GaEt3 adsorbed on bare Co(0001) (coverage 1.19 per nm², intact) was studied in r²SCAN+rVV10 (remark: this method missed its lab check; at best metastable, as a reacted form is lower in r2SCAN+rVV10), where its adsorption energy (negative if bound) equals -1.62 eV.
EtNH2 adsorbed on Si(100)-(2×1), with one Cl on each dimer atom (coverage 0.85 per nm², intact) was studied in RPBE-D3//r²SCAN+rVV10 (remark: not checked against measurements), where its adsorption energy (negative if bound) equals -0.24 eV.
Within RPBE-D3//r²SCAN+rVV10, ZnCl2 adsorbed on hydroxylated wurtzite ZnO(10-10), with 3.0 terminal OH, 3.0 bridging OH and 3.0 H2O per nm² (coverage 0.75 per nm², intact) (remark: not checked against measurements; a bond of the surface opens) is found to have an adsorption energy (negative if bound) of -1.71 eV.
the CO2/Si0.5Ge0.5(100) adsorption system, clean p(2×2) substrate with buckled dimers (coverage 0.82 per nm², intact) was studied in ωB97M-V//r²SCAN+rVV10 (remark: the same calculation in r2SCAN+rVV10 missed its lab check; one random arrangement of the alloy), where its adsorption energy (negative if bound) equals -0.84 eV.
Within rev-vdW-DF2, CF3COOH adsorbed on the clean Ru(0001) surface (coverage 0.99 per nm², intact) (remark: the same calculation in r2SCAN+rVV10 missed its lab check) is found to have an adsorption energy (negative if bound) of -1.11 eV.
1,3-diisopropyltriazene adsorbed on hydroxylated α-Al2O3(0001), with 15.3 bridging OH per nm² (coverage 0.73 per nm², intact) was studied in RPBE-D3//r²SCAN+rVV10 (remark: not checked against measurements), where its adsorption energy (negative if bound) equals -1.13 eV.
Within optB88-vdW//rev-vdW-DF2, surface-bound HCHO on PtSi (011) in the b < a < c axis setting, Si-terminated (remark: the same calculation in rev-vdW-DF2 missed its lab check) is found to have an adsorption energy E_ads (negative = bound) of -2.01 eV and a formation energy referenced to gas-phase CH4, H2O and H2 of 0.25 eV.
Within RPBE//rev-vdW-DF2, cyclo[CH2CH2CH2CH2CH2CH2CHCH] on Si-terminated IrSi(011) (axes b < a < c) (remark: the same calculation in rev-vdW-DF2 missed its lab check) is found to have an adsorption energy E_ads (negative = bound) of -0.11 eV and a formation energy relative to CH4(g) and H2(g) of 7.96 eV.
O adatom on clean GaN(10-10) (coverage 1.01 per nm²) was studied in r²SCAN+rVV10 (remark: not checked against measurements), where its adsorption energy (negative if bound) equals -3.28 eV and its adsorption energy per half O2 molecule consumed, free O2 as reference equals -0.45 eV.
HfCl4 adsorbed on the clean InAs(110) surface (coverage 0.64 per nm², intact) was studied in r²SCAN+rVV10 (remark: this method missed its lab check), where its adsorption energy (negative if bound) equals -1.25 eV.
SiPh(OMe)3 adsorbed on amorphous Si3N4 with 4.3 NH2 and 4.3 NH per nm² (coverage 0.43 per nm², intact) was studied in rev-vdW-DF2//r²SCAN+rVV10 (remark: not checked against measurements; one small patch, and a learned potential made the glass; the surface is metastable, as it has a lower form), where its adsorption energy (negative if bound) equals -0.94 eV.
the MoO2Br adsorbate on Mo(111) was studied in optB88-vdW//rev-vdW-DF2 (remark: the same calculation in rev-vdW-DF2 missed its lab check), where its adsorption energy E_ads (negative = bound) equals -6.91 eV and its energy of formation from Mo(s), HBr(g), H2O(g) and H2(g) equals -5.51 eV.
Within rev-vdW-DF2, tmeda adsorbed on Co/Si-terminated CoSi(100) precovered with 15.4 Si per nm² (1.56 nm² cell, tmeda: tetramethylethylenediamine) (remark: this method missed its lab check on clean surfaces; the surface itself rearranges; an adsorbed state may be short-lived; the layer is metastable) is found to have an adsorption energy E_ads (negative = bound) of -1.21 eV.
atomic Cl adsorbed on AlN(0001) where three quarters of the top Al atoms bear NH2 and one quarter bear NH3 (coverage 1.00 per nm²) was studied in ωB97M-V//r²SCAN+rVV10 (remark: not checked against measurements; the slab has an unscreened polarization field), where its adsorption energy (negative if bound) equals -0.97 eV and its adsorption energy per half Cl2 molecule consumed, free Cl2 as reference equals 0.28 eV.
SiMe3Cl adsorbed on α-quartz SiO2(0001) with 9.7 geminal silanols per nm² (coverage 0.70 per nm², intact) was studied in ωB97M-V//r²SCAN+rVV10 (remark: the same calculation in r2SCAN+rVV10 missed its lab check), where its adsorption energy (negative if bound) equals -0.42 eV.
benzene adsorbed on amorphous Si2N2O with 1.7 NH2, 3.4 OH and 3.4 NH per nm² (coverage 0.85 per nm², intact) was studied in HSE06-D3//r²SCAN+rVV10 (remark: not checked against measurements; one small patch, and a learned potential made the glass; the surface is metastable, as it has a lower form), where its adsorption energy (negative if bound) equals -0.58 eV.
H2_ad on the mixed Ni–Si termination of NiSi(111) already covered by Si adatoms at an areal density of 10.4 nm⁻² (1.16 nm² cell) was studied in RPBE//rev-vdW-DF2 (remark: the same calculation in rev-vdW-DF2 missed its lab check on clean surfaces), where its adsorption energy E_ads (negative = bound) equals 0.03 eV and its change in adsorbate binding energy from the clean surface (positive = weakened, negative = strengthened) equals 0.01 eV.
iPrOH adsorbed on amorphous HfO2 with 6.7 OH per nm² (coverage 0.84 per nm², intact) was studied in RPBE-D3//r²SCAN+rVV10 (remark: not checked against measurements; one small patch, and a learned potential made the glass), where its adsorption energy (negative if bound) equals -1.07 eV.
atomic Cl adsorbed on Al-terminated θ-CuAl2(001) precovered with 2.7 Al per nm² (1.46 nm² cell) was studied in r²SCAN+rVV10//rev-vdW-DF2 (remark: the same calculation in rev-vdW-DF2 missed its lab check on clean surfaces), where its adsorption energy E_ads (negative = bound) equals -4.40 eV and its change in adsorbate binding energy from the clean surface (positive = weakened, negative = strengthened) equals -0.49 eV.
Within vdW-DF2, tBuOH adsorbed on Ir(111), with a quarter layer of O in fcc hollows (2×2) (coverage 0.98 per nm², intact) (remark: not checked against measurements) is found to have an adsorption energy (negative if bound) of -0.76 eV.
Within ωB97M-V//r²SCAN+rVV10, HfF4/α-MoO3(010) (clean surface) (coverage 0.77 per nm², intact) (remark: not checked against measurements) is found to have an adsorption energy (negative if bound) of -0.84 eV.
Within RPBE-D3//r²SCAN+rVV10, N2O adsorbed on the clean Cu2O(111) surface (coverage 0.81 per nm², intact) (remark: distant slab atoms move, so it may depend on the cell's size; the surface is metastable, as it has a lower form) is found to have an adsorption energy (negative if bound) of -0.60 eV.
Within RPBE-D3//r²SCAN+rVV10, HF on the P-dimer-terminated InP(100)-(2×2) surface with one H on each dimer (coverage 0.72 per nm², intact) (remark: not checked against measurements) is found to have an adsorption energy (negative if bound) of -0.30 eV.
atomic O adsorbed on bare zinc-blende ZnS(110) (coverage 0.82 per nm²) was studied in HSE06-D3//r²SCAN+rVV10 (remark: the same calculation in r2SCAN+rVV10 missed its lab check; a bond of the surface opens), where its adsorption energy (negative if bound) equals -2.81 eV and its adsorption energy per half O2 molecule consumed, free O2 as reference equals -0.09 eV.